Computed values

a free-standing (100) film of 6 cation layers cut from polar orthorhombic (Pca21) HfO2, polar axis c, bare by PBEsol on r2SCAN+rVV10 geometries (remark: not checked against measurements) => surface energy (mean of both faces) 1.63 J/m2, energy relative to the bulk monoclinic (P21/c) phase 489.2 meV per cation, energy of the crystal that it was cut from relative to the bulk monoclinic (P21/c) phase 60.0 meV per cation, magnitude of the difference between its faces' vacuum levels 0.00 eV
freestanding Hf0.5Zr0.5O2 membrane with (001) faces and 6 cation layers, derived from the monoclinic P21/c polymorph, Hf and Zr in alternate planes, with 3 H2O taken up on each face per 27 Å² cell by r2SCAN+rVV10 (remark: this method missed its lab check) => surface energy (mean of both faces, relative to the crystal and free H2O at 0 K) -0.51 J/m2, energy change from the bare film (per H2O taken up, negative if favorable) -1.349 eV
vacuum-separated ZrO2 (100) slab containing 8 cation planes and constructed from the tetragonal structure (space group P42/nmc), indexed on a 3.6 × 3.6 × 5.2 Å cell, with 3 × (O replaced by 2 F) on each face per 37 Å² cell by one-shot HSE06 on r2SCAN+rVV10 orbitals and geometries (remark: not checked against measurements; it may have no barrier to the lower form; only metastable) => surface energy (mean of both faces, relative to the crystal and free HF and H2O at 0 K) -0.81 J/m2, energy relative to the bulk monoclinic (P21/c) phase and free HF and H2O at 0 K -141.4 meV per cation